## TeSe5 [P1, #1], under uniaxial strain of -2% in the [001] direction
DFT-PBEsol results
E(ε) − E(0): 1.981 meV per atom
stress along the uniaxial loading direction (positive for tension): -1.202 GPa